- AlGa7P3As5 (space group Cm, no. 8), As-site Te (site 4 of 5), 1 out of 10: TM (remark: doubtful: it includes the strain energy of another functional's geometry) energy of substitution 1.2 eV
- Zr4CuC2N (space group R-3m), neutral Cu vacancy, 32-atom cell, from the pure elements: HSE (remark: doubtful: it includes the strain energy of another functional's geometry) formation enthalpy 0.8 eV
- Hf3Ge2 (space group P4/mbm), Mg substituting for Ge, 1 in 12: HISS electronic DOS in a window of about ±0.4 eV centered on the Fermi energy 0.479 states/eV per atom
- Sn2PdCo (space group P-3m1, no. 164), (10-10) surface, 3.4 Å thick: GGA-PBEsol net spin moment 0.3 μB/atom
- scheelite-type WBaO4 (space group I41/a, no. 88), W-site Ru, 1 out of 4: r²SCAN total spin magnetic moment of the cell 2 Bohr magnetons, max. atomic spin moment ms 0.926 Bohr magnetons
- CoNiCu4 (space group P3m1): PET-OMat-S (machine-learned potential) V/N 11 Å³ per atom
- Sc2S2Se (space group Immm, no. 71), Se-site Br, 1 out of 7: r²SCAN lattice parameter a 3.771 Å, cell length b 5.120 Å, c lattice constant 11.73 Å, average bond length at the dopant site (4 nearest neighbors) 2.845 Å, change in average atomic volume -0.714 %
- Zn4CaSi3 (space group P4/mmm, no. 123): HSE incompressibility 74 GPa